Computed values

r2SCAN predicts that an In atom (bonded to 6 O; 3.00 Å from the defect) at interstitial H (charge +1; as a hydroxyl; nearest metals Ga at 2.4 Å, Zn at 2.5 Å, Ga at 2.9 Å, In at 3.0 Å and In at 3.0 Å) in amorphous InGaZnO_x (In/Ga/Zn molar ratio 1/3/2) (remark: not checked against measurements; a learned potential made the glass; without the cell's charged background, about 0.2 eV higher per unit of positive charge; with the core hole its sign may differ) has an In 1s binding energy shift without final-state effects, relative to the In average in the defect-free film of 0.69 eV and an initial-state In 1s core-level shift (CLS) from the same atom's binding energy in the pristine structure of 0.14 eV.
LAK on r2SCAN geometries predicts that a Zn atom (neighbours O at 1.91, 1.96 and 1.96 Å; nearest metal Ga at 2.84 Å; 1.73 Å from the defect) at an O vacancy (charge +1; the missing O was bonded to 1 In, 1 Ga and 1 Zn; nearest metals Ga at 1.6 Å, Zn at 1.7 Å, In at 2.3 Å, Zn at 3.4 Å and In at 3.5 Å) in amorphous InGaZnO_x (In/Ga/Zn molar ratio 5/1/3) (remark: a learned potential made the glass; it may ionize in a larger cell; this form is never the stable one in HSE06) has an atomic s spin population ρ_s in the PAW sphere of 0.027 electrons, a p contribution to the atom's net spin in its projector augmented-wave (PAW) sphere of 0.042 electrons and an on-site d spin population (PAW sphere) of 0.015 electrons.
r2SCAN+rVV10 gives polar orthorhombic (Pca21) ZrO2 with Sr on 3.12% of the cation sites and W on 3.12% of the cation sites (stress-free, one quasi-random Zr30SrWO64 cell) (remark: not checked against measurements) an a-axis lattice parameter of 5.283 Å, a b-axis length of 5.074 Å and a c lattice parameter of 5.098 Å.
scalar-relativistic MP2 predicts that the rubidium–iodine neutral-atom pair in isolation (head-on impact, CM-frame energies, lowest electronic state obtained) (remark: not checked against measurements) has a minimum internuclear distance at a collision energy of 1000 eV of 0.699 Å and a minimum internuclear distance at a collision energy of 3000 eV of 0.4902 Å.